DFT results

crystal, symmetry, case, method, remark, result
tetragonal SnIn2Te4, I-4, electron carriers, r²SCAN with spin–orbit coupling, "The undoped crystal's own electrons and holes change the coefficient by 10 μV/K or more up to 10¹⁸ per cm³ at 600 K and up to 10¹⁹ at 900 K, and the second set's often at heavier doping and lower temperature too. Those values hang on the gap, and on giving electrons and holes the same relaxation time. r2SCAN usually makes a gap too narrow. HSE06 gives these bands a gap of 0.66 eV", Seebeck coefficient at 300 K (doping 1e+18 per cm³) -352 μV/K; Seebeck coefficient at 300 K (doping 1e+19 per cm³) -165 μV/K; Seebeck coefficient at 300 K (doping 1e+20 per cm³) -46 μV/K
antiperovskite InNi3N, -, electron carriers, HSE06 with spin–orbit coupling, -, Seebeck coefficient at 300 K (doping 1e+18 per cm³) 8 μV/K; Seebeck coefficient at 300 K (doping 1e+19 per cm³) 8 μV/K; Seebeck coefficient at 300 K (doping 1e+20 per cm³) 8 μV/K; Seebeck coefficient at 300 K (doping 1e+21 per cm³) 7 μV/K
cubic disodium oxide, Fm-3m, electron carriers, HSE06 with spin–orbit coupling, -, Seebeck coefficient at 300 K (doping 1e+18 per cm³) -368 μV/K; Seebeck coefficient at 300 K (doping 1e+19 per cm³) -181 μV/K; Seebeck coefficient at 300 K (doping 1e+20 per cm³) -53 μV/K
rhombohedral ordered MgSe0.5S0.5, R-3m, holes, HSE06 with spin–orbit coupling, -, Seebeck coefficient at 300 K (doping 1e+18 per cm³) 470 μV/K; Seebeck coefficient at 300 K (doping 1e+19 per cm³) 277 μV/K; Seebeck coefficient at 300 K (doping 1e+20 per cm³) 123 μV/K; Seebeck coefficient at 300 K (doping 1e+21 per cm³) 46 μV/K